Computed values

[PBEsol] Cs₂AgCuBrCl₅ [No. 42]: ΔHf = -1.17 eV/atom
[MS2] Al₅N₃As₂ [No. 5] (remark: doubtful: it includes the strain energy of another functional's geometry): ΔHf = -0.91 eV/atom
[SOGGA] Y₃RhPd₂InSn₂ [No. 38] (remark: doubtful: it includes the strain energy of another functional's geometry): ΔHf = -0.94 eV/atom
[LDA] CsBr2 [I4/mmm] (remark: doubtful: it includes the strain energy of another functional's geometry): ΔHf = -1.50 eV/atom
[HSE06] Tl₂ReCl₂Br₄ [No. 12] (remark: not the ground state): ΔHf = -0.86 eV/atom
[rVV10] ScTeSe4 [C2/m]: ΔHf = -0.60 eV/atom
[PBEsol] MgNiO3 [R-3]: ΔHf = -1.60 eV/atom
[AM05] In₄GaAs₂Sb₃ [No. 119] (remark: doubtful: it includes the strain energy of another functional's geometry): ΔHf = -0.14 eV/atom
[r2SCAN] CuAg₅Sn₂Sb₂ [No. 6]: ΔHf = 0.12 eV/atom
[MACE-MPA-0 (machine-learned potential)] ordered Zr₀.₄Ti₀.₆O [No. 12]: ΔHf = -2.56 eV/atom
[PBEsol] BaSrIr₂Rh₄In₈ [No. 10]: ΔHf = -0.31 eV/atom
[PBEsol] HfPd₄Al₃ [No. 166]: ΔHf = -0.83 eV/atom